Calculated properties

r²SCAN+rVV10 run on Ga4GeSb2Se (I-42m) finished: theoretical density = 5.39 g/cc, energy relative to competing phases = 27 meV atom⁻¹, cohesive energy (E_coh) = 3.31 eV per atom
DD-r²SCANH with spin-orbit coupling run on wurtzite-derived Mg2SbN3 finished: smallest vertical gap relative to the band gap Eg, both from DD-r2SCANH = 0.00 eV
r2SCAN meta-GGA run on Ta2Ni3Ga (P63/mmc), (11-20) surface finished: surface energy per unit area = 2.4 J m-2
r2SCAN meta-GGA run on LuSc(BO3)2 (R-3) finished: bulk elastic modulus = 168 GPa
r²SCAN+rVV10 run on Ti2AsTe2 (R-3m) finished: ΔEf = -0.9 eV per atom
r2SCAN meta-GGA run on FeCo6Ga5 (Cmmm) finished: calculated E_gap = 0.0 eV
the RPA on the spins' coupling (on r²SCAN+U's orbitals) run on CaMnSe2 (R-3m) (remark: too small to rank the orders) finished: E_AFM − EFM (RPA) = 1 meV per magnetic atom
r2SCAN meta-GGA run on Sr2IrN2(1 1 0) slab (I4/mmm) finished: surface energy per unit area = 0.6 J m-2
HSE06 hybrid DFT run on Li2CaSiS4 (I-42m) finished: calculated direct band gap = 3.71 eV
r²SCAN+rVV10 run on cesium tetrathiomolybdate (Cs2MoS4) (Pnma), (2 1 0) surface finished: surface energy per unit area = 0.2 J m-2
PBEsol+DMFT at 600 K with a fixed double counting, paramagnetic run on Fe7Ir (Im-3m) finished: calculated paramagnetic-phase band gap from dynamical mean-field theory = 0.0 eV, largest instantaneous local magnetic moment along one axis from DMFT = 2.59 Bohr magnetons, largest dynamically screened local magnetic moment along a single axis in the paramagnetic phase (DMFT) = 2.24 Bohr magnetons
r2SCAN meta-GGA run on SrCd(CO3)2(01-12) slab (R-3) finished: surface energy per unit area = 0.6 J m-2